DFT results

Compound	Space group	Case	Functional	Remark	Result
monoclinic AuAsTe4	C2/m	(010) surface, 4.2 Å film	r2SCAN+SOC	-	work function 4.3 eV
tetragonal BaAg2Al2	P4/nmm	(100) surface, 6.9 Å film	r2SCAN+SOC	-	near-Fermi-level density of states (DOS, window half-width ≈ 0.2 eV) 0.611 states/eV per atom
cubic Pt7Cu	Fm-3m	Sn dopant on a Pt site (next to 2 Cu and 10 Pt), 1 in 28	PET-OMat-S (machine-learned potential)	-	energy of substitution -1.0 eV
monoclinic SnFBr	P21/m	2D sheet, 1 layer	TPSS	-	theoretical lowest direct bandgap 3.143 eV
Cs2NaTiCl6	-	(110) slab, about 11 Å thick, with F for the outermost Cl	PBEsol	-	nearest-neighbor distance averaged over all atoms 2.548 Å; distance between the outermost atomic planes 9.587 Å; shortest interatomic distance between a substituted site and the remainder of the film 1.830 Å
rhombohedral InBiSe2	R-3m	(10-10) surface, 3.7 Å film	HISS+SOC	doubtful: it includes the strain energy of another functional's geometry	surface energy σ 0.4 J/m2
KNaPuCl6	Cm	-	HSE06	-	maximum atom-resolved spin moment 4.245 μ_B
Ag3Al5	Cm	-	EAM (force field)	without LO-TO splitting	ω_max(Γ) 288 cm-1